| compound | space group | case | functional | average isomer shift relative to CaSnO3 or SnO2 [mm/s] |
|---|---|---|---|---|
| Ca2AgSn5 | I-42m | 119Sn Mössbauer spectrum | DFT-r2SCAN | 2.45 |